We ran HSE06 (relaxed in HSE06) on one added water molecule (whole or as two hydroxyls) in amorphous In-Ga-Zn oxide (In:Ga:Zn = 4:1:1) (at a site beside a void where it rests at charge 0 as two hydroxyls, with O bonded to In at 2.29 Å, In at 2.30 Å, In at 2.36 Å, and O bonded to In at 2.16 Å, In at 2.26 Å, In at 2.29 Å, Fermi level at the conduction band minimum, against water vapour) (remark: a learned potential made the glass; not checked against measurements, and a related check on crystals missed; without dispersion; one site in one model; includes a lasting rearrangement of the glass) and found that its defect formation energy E^f[X^q] for q = 0 is -1.15 eV.
When an interstitial O2 molecule in amorphous In-Ga-Zn oxide (In:Ga:Zn = 2:1:1) (mean over sites beside voids, Fermi level at the conduction band minimum, against O2 gas) is calculated with r²SCAN (remark: a learned potential made the glass; not checked against measurements, and a related check on crystals missed; without dispersion), the defect formation energy E^f[X^q] for q = 0 is 0.70 eV, the defect formation energy E^f[X^q] for q = -1 is 0.30 eV and the defect formation energy E^f[X^q] for q = -2 is -0.06 eV.
We ran optB88-vdW//rev-vdW-DF2 on CH3CCHCCH2 adsorbate on RuAl(100), Al-terminated (remark: the same calculation in rev-vdW-DF2 missed its lab check) and found that its reaction energy of formation from gaseous CH4 and gaseous H2 is 4.87 eV.
We ran r²SCAN on a-Ga2O3 with interstitial Cl (where at net charge -1 it sits as a chloride ion forming 2.36 Å, 2.46 Å and 2.59 Å Cl–Ga bonds, electron chemical potential at the CBM, referred to (1/2)Cl2) (remark: a learned potential made the glass; not checked against measurements; one site in one model) and found that its defect formation energy E^f[X^q] for q = -1 is -1.35 eV.
When O at an interstitial site in amorphous InGaZnO4 formed by cooling at 270 K/ps (at a site where it rests at charge 0 as a peroxide ion, with O bonded to Zn at 1.91 Å, Ga at 2.05 Å, and O bonded to Ga at 1.98 Å, Zn at 1.99 Å, Fermi level at the conduction band minimum, against ½O2) is calculated with DD-PBE0 (remark: a learned potential made the glass; not checked against measurements, and a related check on crystals missed; one site in one model), the defect formation energy E^f[X^q] for q = 0 is 0.91 eV and the defect formation energy E^f[X^q] for q = -2 is -2.16 eV.
When H_O (one H on an O site) in amorphous In2O3 (site average, EF at the conduction-band edge, referenced to ½O2 and ½H2) is calculated with HSE (remark: a learned potential made the glass; not checked against measurements; only 7 of 21 sites gave a value; some of its traps are shallow in r2SCAN, and may ionise in a larger cell), the defect formation energy E^f[X^q] for q = -1 is 4.71 eV.
We ran r²SCAN+rVV10//rev-vdW-DF2 on the ZnO/W(110) adsorption system (remark: the same calculation in rev-vdW-DF2 missed its lab check; some starts fell apart, so it may be short-lived) and found that its formation energy E_f with respect to solid zinc and gaseous H2O and H2 is -1.04 eV.
When a vacancy of Ru in amorphous Ru70Ta30 (mean over sites) is calculated with r²SCAN (remark: not checked against measurements; a learned potential made the glass; sites were chosen for an easy hop of the host's atom), the defect formation energy with the Ru chemical potential taken from bulk Ru is 1.84 eV.
When Ti(N(CH3)2)2(NH2) adsorbed on N/Ti-terminated TiN(100) is calculated with optB88-vdW//rev-vdW-DF2 (remark: the same calculation in rev-vdW-DF2 missed its lab check), the ΔE_form (ref. Ti(s), CH4(g), NH3(g), H2(g)) is -0.06 eV.
When RuCp adsorbed on Ru(10-15) is calculated with optB88-vdW//rev-vdW-DF2 (remark: the same calculation in rev-vdW-DF2 missed its lab check), the formation energy E_f with respect to solid ruthenium and gaseous CH4 and H2 is 3.49 eV.
We ran optB88-vdW//rev-vdW-DF2 on CHCHCHC adsorbate on Al3Ti(110), Al-terminated (remark: the same calculation in rev-vdW-DF2 missed its lab check) and found that its reaction energy of formation from gaseous CH4 and gaseous H2 is 4.38 eV.
When cyclo[CH(SiI2)CHCHCHCH] adsorbed on Si-terminated C49-TiSi2(021) (axes a < c < b) is calculated with optB88-vdW//rev-vdW-DF2 (remark: the same calculation in rev-vdW-DF2 missed its lab check; some starts fell apart, so it may be short-lived), the formation energy w.r.t. HI(g) + SiH4(g) + CH4(g) + H2(g) is 3.09 eV.
When Si(CH3)2(OC(CH3)(CHC(CH3)(O))) adsorbed on Mo(110) is calculated with rev-vdW-DF2 (remark: this method missed its lab check), the formation energy w.r.t. CH4(g) + H2O(g) + SiH4(g) + H2(g) is 1.79 eV.
We ran r²SCAN on interstitial-type O defect near the boundary of non-crystalline HfO2 on non-crystalline In3GaZn2O8 (5.8 Å into the amorphous In3GaZn2O8 from interface 2, bonded to 1 O at charge +2, bonded to 1 Ga + 2 In + 1 Zn at charge -2, Fermi level at the VBM of amorphous In3GaZn2O8, against O2 molecules) (remark: one site in one model; the defect moves or rebonds away from this site; not converged with the cell's size; not checked against measurements) and found that its E^f (q = +1) is 1.19 eV and its E^f (q = -2) is 2.41 eV.
We ran optB88-vdW//rev-vdW-DF2 on CH3CH2CH2CH2 adsorbed on Ni/Si-terminated NiSi(010) (axes b < a < c) (remark: the same calculation in rev-vdW-DF2 missed its lab check) and found that its reaction energy of formation from gaseous CH4 and gaseous H2 is 1.39 eV.
When an interstitial O2 molecule in amorphous In-Ga-Zn oxide (In:Ga:Zn = 1:3:6) (at a site beside a void where it rests at charge 0 as a triplet O2 molecule, with O bonded to no metal, and O bonded to no metal, Fermi level at the conduction band minimum, against O2 gas) is calculated with HSE (remark: a learned potential made the glass; not checked against measurements, and a related check on crystals missed; without dispersion; one site in one model; includes a lasting rearrangement of the glass), the defect formation energy E^f[X^q] for q = -1 is 0.12 eV and the defect formation energy E^f[X^q] for q = -2 is -0.61 eV.